formula	space group	case	theory	calculated band gap [eV]
In2CoTe4	C2	-	PBEsol+DMFT	0.00
GaAuNi2	-	(100)-oriented film, film thickness ~9 Å, plane indexed on the ordered lattice	r²SCAN	0.00
Ga2CuAsTe2	-	(100)-oriented film, film thickness ~10 Å, plane indexed on the ordered lattice	HSE	0.41
(0001) Rh3Ru surface	P63/mmc	film 8.6 angstroms in thickness	GGA-PBEsol	0.00
(100) Ag2Pt5Mg surface	I4/mmm	film 3.9 angstroms in thickness	GGA-PBEsol	0.00
(110) IrTi3O surface	Cmcm	film 5.7 angstroms in thickness	PBEsol+DMFT	0.00
(010) W3Ta surface	Immm	film 4.5 angstroms in thickness	DFT-LDA	0.00
scheelite-type TcKO4	-	-	DFT-LDA	3.35
Mo3Ti2Si4	P21/c	-	GGA-PBEsol	0.00
(100) ZrYGe surface	P4/nmm	film 16.5 angstroms in thickness	r2SCAN+SOC	0.00
YPdNiIn	F-43m	(110) surface, 4.6 Å film	HSE	0.00
Zn3PtBa	Cmc21	-	vdW-DF-C09	0.00